am-InGaZnO4, O atom (bonded to 2 Ga and 1 Zn; 2.66 Å from the defect) at interstitial H (charge -1; as H on metal; nearest metals Zn at 1.6 Å, In at 2.0 Å, Zn at 2.5 Å, Zn at 2.5 Å and Ga at 3.0 Å) / HSE06 on r²SCAN geometries (remark: such values missed their lab check; a learned potential made the glass; usually not the lowest form at this charge) / ¹⁷O quadrupole coupling constant (C_Q): 4.36 MHz
amorphous In-Zn oxide (In:Zn = 1:5), O atom (bonded to 1 In and 3 Zn at 1.92 to 2.10 Å), defect-free, quenched sample 2 / r2SCAN (remark: such values missed their lab check; a learned potential made the glass) / ¹⁷O quadrupole coupling constant (C_Q): -1.55 MHz / electric field gradient asymmetry parameter: 0.28
a-InGaZnO (In:Ga:Zn = 2:1:1), O atom (bonded to 2 In, 1 Ga and 1 Zn at 1.93 to 2.24 Å), defect-free quenched configuration #3 / r²SCAN with semicore states (remark: such values missed their lab check; a learned potential made the glass) / ¹⁷O quadrupole coupling constant (C_Q): -1.22 MHz
amorphous In-Ga-Zn oxide (In:Ga:Zn = 1:4:1), O atom (bonded to 3 Ga; 2.71 Å from the defect) at interstitial H (charge -1; as H on metal; nearest metals Zn at 1.6 Å, Ga at 1.8 Å, Ga at 2.7 Å, Ga at 3.4 Å and Ga at 3.4 Å) / HSE06 on r²SCAN geometries (remark: such values missed their lab check; a learned potential made the glass; usually not the lowest form at this charge) / ¹⁷O quadrupole coupling constant (C_Q): 6.96 MHz
amorphous In-Zn oxide (In:Zn = 1:1), O atom (bonded to 3 In and 1 Zn at 1.90 to 2.32 Å), defect-free, quenched sample 2 / r2SCAN (remark: such values missed their lab check; a learned potential made the glass) / ¹⁷O quadrupole coupling constant (C_Q): 1.46 MHz / electric field gradient asymmetry parameter: 0.40
amorphous In-Ga-Zn oxide (In:Ga:Zn = 1:3:2), O atom (bonded to 1 Ga and 3 Zn at 1.89 to 2.07 Å), defect-free, quenched sample 4 / LAK on r²SCAN geometries (remark: such values missed their lab check; a learned potential made the glass) / ¹⁷O quadrupole coupling constant (C_Q): -1.92 MHz
amorphous In2O3, O atom (bonded to 4 In; 3.39 Å from the defect) at interstitial H (charge -1; as H on metal; nearest metals In at 1.8 Å, In at 2.0 Å, In at 2.2 Å, In at 3.0 Å and In at 3.4 Å) / HSE06 on r²SCAN geometries (remark: such values missed their lab check; a learned potential made the glass; usually not the lowest form at this charge; includes a lasting rearrangement of the glass; the sign means little, as η is near 1) / ¹⁷O quadrupole coupling constant (C_Q): -2.24 MHz
amorphous In-Ga-Zn oxide (In:Ga:Zn = 10:1:1), O atom (bonded to 4 In; 3.93 Å from the defect) at interstitial H (charge +1; as a hydroxyl; nearest metals In at 2.5 Å, In at 2.7 Å, Ga at 2.7 Å, In at 2.8 Å and In at 2.9 Å) / HSE06 on r²SCAN geometries (remark: such values missed their lab check; a learned potential made the glass; includes a lasting rearrangement of the glass) / ¹⁷O quadrupole coupling constant (C_Q): 1.71 MHz
a-InGaZnO (In:Ga:Zn = 5:1:3), O atom (bonded to 2 In and 2 Zn; 3.69 Å from the defect) at an O vacancy (charge +2; the missing O was bonded to 2 In and 1 Zn; nearest metals Zn at 2.0 Å, In at 2.4 Å, In at 2.5 Å, In at 3.4 Å and In at 3.5 Å) / HSE06 on r²SCAN geometries (remark: such values missed their lab check; a learned potential made the glass) / ¹⁷O quadrupole coupling constant (C_Q): -4.09 MHz
amorphous Ga2O3, O atom (bonded to 3 Ga at 1.79 to 1.90 Å), defect-free, quenched sample 1 / LAK on r²SCAN geometries (remark: such values missed their lab check; a learned potential made the glass) / ¹⁷O quadrupole coupling constant (C_Q): 4.81 MHz
amorphous In-Ga-Zn oxide (In:Ga:Zn = 4:2:3), O atom (bonded to 1 In and 2 Zn; 3.94 Å from the defect) at interstitial H (charge -1; as a hydroxyl; nearest metals Zn at 2.3 Å, Zn at 2.3 Å, Zn at 2.5 Å, In at 2.7 Å and In at 3.1 Å) / r2SCAN (remark: such values missed their lab check; a learned potential made the glass; it may ionize in a larger cell; metals trap two of the electrons, and in HSE06 such forms are almost never as stable as charge +1) / ¹⁷O quadrupole coupling constant (C_Q): 4.28 MHz / electric field gradient asymmetry parameter: 0.68
a-InGaZnO (In:Ga:Zn = 1:1:4), O atom (bonded to 1 In, 1 Ga and 1 Zn; 3.24 Å from the defect) at an O vacancy holding two H (charge +2; as one H on metal and a hydroxyl; the missing O was bonded to 2 Ga and 1 Zn; nearest metals Ga at 1.8 Å, Zn at 1.9 Å, Ga at 2.0 Å, Ga at 3.2 Å and Ga at 3.4 Å) / HSE06 on r²SCAN geometries (remark: such values missed their lab check; a learned potential made the glass) / ¹⁷O quadrupole coupling constant (C_Q): 5.55 MHz